| Crystal | Symmetry | System | Functional | Paramagnet's largest lasting local moment along one axis by DMFT [μB] | Largest instantaneous local moment along one axis by DMFT [μB] |
|---|---|---|---|---|---|
| rhombohedral Al3CrO6 | R3 | double counting: following, kelvin: 600 | r²SCAN+DMFT at 600 K, paramagnetic | 2.93 | 3.06 |